- Sr₆RhPt [P3̄1c], neutral Rh vacancy, 32-atom simulation cell, with respect to the elemental phases: TM (remark: doubtful: it includes the strain energy of another functional's geometry) defect formation enthalpy ΔH_f 0.01 eV
- Ti₂Rh₅Si [Pbam], neutral Si-on-Rh antisite (next to 6 Rh, 2 Si and 4 Ti), 32-atom simulation cell, with respect to the elemental phases: OFR2 (remark: doubtful: it includes the strain energy of another functional's geometry) defect formation enthalpy ΔH_f 0.92 eV
- La₁₄YAl [P4/mmm], neutral Al-on-La antisite (site 1 of 5), 32-atom simulation cell, with respect to the elemental phases: r²SCAN defect formation enthalpy ΔH_f -0.59 eV
- La₂Pd₄ZnAl₃ [C222], neutral Zn-on-Al antisite (4-fold site), 30-atom simulation cell, with respect to the elemental phases: PET-MAD-S 1.6 (machine-learned potential) (remark: doubtful) defect formation enthalpy ΔH_f 0.47 eV
- La₂Zn₅Al₃ [P4̄m2], neutral interstitial C atom, 30-atom simulation cell, with respect to the elemental phases: r²SCAN defect formation enthalpy ΔH_f 1.26 eV
- N₂H₃I₃ [P2₁/m], neutral H vacancy (site 1 of 2), 32-atom simulation cell, with respect to the elemental phases: r2SCAN+rVV10 defect formation enthalpy ΔH_f 2.21 eV
- MnIr8 [I4/mmm], neutral Ir vacancy (next to 11 Ir and 1 Mn), 27-atom cell, Mn-rich: SevenNet-0 (machine-learned potential) defect formation enthalpy ΔH_f 1.39 eV
- Ga₄P₃Sb [P3m1], neutral P vacancy (site 3 of 3), 32-atom simulation cell, with respect to the elemental phases: PET-OMat-S+D3(BJ) (machine-learned potential) defect formation enthalpy ΔH_f 3.13 eV
- Mg3Y3IrZn2 [P31m], neutral C interstitial, 27-atom cell, from the pure elements: HSE06 (remark: doubtful: it includes the strain energy of another functional's geometry) defect formation enthalpy ΔH_f 0.35 eV
- Fr₂PtTe₂ [Immm], neutral Pt vacancy, 35-atom simulation cell, with respect to the elemental phases: r²SCAN defect formation enthalpy ΔH_f 2.07 eV
- Cd₃S₂Se [P6₃mc], neutral interstitial F atom, 36-atom simulation cell, with respect to the elemental phases: GGA-PBEsol defect formation enthalpy ΔH_f -1.40 eV
- ScCoP [Pnma], neutral Sc vacancy, 24-atom simulation cell, with respect to the elemental phases: MACE-MPA-0 (machine-learned potential) defect formation enthalpy ΔH_f 3.28 eV
- SrAl₂As₂ [R3̄m], neutral native Al interstitial, 35-atom simulation cell, with respect to the elemental phases: LAK (remark: doubtful: it includes the strain energy of another functional's geometry) defect formation enthalpy ΔH_f 2.91 eV
- PbZnS₂ [P3m1], neutral Pb vacancy (4-fold site), 32-atom simulation cell, with respect to the elemental phases: r2SCAN+rVV10 defect formation enthalpy ΔH_f 2.47 eV
- LaYBC₂ [I4mm], neutral La vacancy, 25-atom simulation cell, with respect to the elemental phases: HSE06 (remark: doubtful: it includes the strain energy of another functional's geometry) defect formation enthalpy ΔH_f 3.18 eV
- Ga₂Al₄P₃Sb₃ [Pm], neutral interstitial Cu atom, 48-atom simulation cell, with respect to the elemental phases: revTPSS (remark: doubtful: it includes the strain energy of another functional's geometry) defect formation enthalpy ΔH_f 1.39 eV
- TiNiZnIn [F-43m], neutral Ni vacancy, 32-atom cell, from the pure elements: SevenNet-0 (machine-learned potential) defect formation enthalpy ΔH_f 1.02 eV
- Ca₂AgTeO₆ [P1], neutral Te-on-Ca antisite (site 1 of 2), 30-atom simulation cell, with respect to the elemental phases: GGA-PBEsol defect formation enthalpy ΔH_f 4.18 eV
- RuCu₈Al₃ [P3m1], neutral Al vacancy (next to 5 Cu and 3 Ru), 48-atom simulation cell, with respect to the elemental phases: PET-OMat-S (machine-learned potential) defect formation enthalpy ΔH_f 2.17 eV
- VRuCoGa [P4mm], neutral Ru vacancy, 32-atom simulation cell, with respect to the elemental phases: SOGGA11 (remark: doubtful: it includes the strain energy of another functional's geometry) defect formation enthalpy ΔH_f 0.74 eV
- Ti₃Fe₄Ga [P4/mmm], neutral Fe vacancy (14-fold site), 32-atom simulation cell, with respect to the elemental phases: r²SCAN (remark: doubtful: it includes the strain energy of another functional's geometry) defect formation enthalpy ΔH_f 2.03 eV
- W₃Mo [P4/mmm], neutral interstitial O atom, 32-atom simulation cell, with respect to the elemental phases: GGA-PBEsol defect formation enthalpy ΔH_f 0.35 eV
- Ti₅FeN₆ [C2/m], neutral N vacancy (site 2 of 2), 36-atom simulation cell, with respect to the elemental phases: HSE06 (remark: not the ground state; doubtful: it includes the strain energy of another functional's geometry) defect formation enthalpy ΔH_f 2.30 eV
- Cs2Li2TiO4 [P-1], neutral O vacancy (site 2 of 4), 36-atom cell, from the pure elements: HSE06 (remark: doubtful: it includes the strain energy of another functional's geometry) defect formation enthalpy ΔH_f 5.82 eV